Computed values

Crystal; Symmetry; Case; Theory; Result
CaIn7Ir2; I4/mmm; -; r²SCAN+rVV10; density of electronic states g(E) within roughly 0.4 eV on either side of the Fermi level 0.471 states/eV per atom
In3PdPt12; P4/mmm; neutral Va(In) center (site 1 of 2), 32-atom supercell; DFT-PBEsol; density of electronic states g(E) within roughly 0.4 eV on either side of the Fermi level 0.918 states/eV per atom
fluorite-type In2Pt; -; -; DFT-r2SCAN; density of electronic states g(E) within roughly 0.4 eV on either side of the Fermi level 0.364 states/eV per atom
Cu4La2MgSi3; C222; Al(Si) center (5-fold site), site fraction 1/9; r²SCAN+SOC; density of electronic states g(E) within roughly 0.4 eV on either side of the Fermi level 0.456 states/eV per atom
Ge3SrZn4; P4/mmm; neutral Va(Ge) center (5-fold site), 32-atom supercell; DFT-HSE06; density of electronic states g(E) within roughly 0.4 eV on either side of the Fermi level 0.190 states/eV per atom
In23Pd3SnY6; P2/m; -; OFR2; density of electronic states g(E) within roughly 0.4 eV on either side of the Fermi level 0.383 states/eV per atom
BaSi2Zn6; P4/mmm; Cd(Zn) center (12-fold site), site fraction 1/24; DFT-PBEsol; density of electronic states g(E) within roughly 0.4 eV on either side of the Fermi level 0.267 states/eV per atom
CaCoCuGe2; I-4m2; neutral Ge-on-Co antisite, 25-atom cell; vdW-DF-cx; "density of electronic states g(E) within roughly 0.4 eV on either side of the Fermi level 0.573 states/eV per atom; spin polarization ratio near the Fermi energy -6.41 %; maximum local spin moment 0.255 μ_B"
YRu2Ga2B; P4/mmm; Pt substituting for Ru, 1 in 8; BLYP; density of electronic states g(E) within roughly 0.4 eV on either side of the Fermi level 0.382 states/eV per atom
Ba2Cu4SnGe3; C222; -; DFT-HSE06; density of electronic states g(E) within roughly 0.4 eV on either side of the Fermi level 0.422 states/eV per atom
A15 Nb3Te; -; -; WC; density of electronic states g(E) within roughly 0.4 eV on either side of the Fermi level 0.528 states/eV per atom
Al5Au5Sr2; Pmmm; Ag(Au) center (next to 6 Al), site fraction 1/10; r²SCAN+SOC; density of electronic states g(E) within roughly 0.4 eV on either side of the Fermi level 0.354 states/eV per atom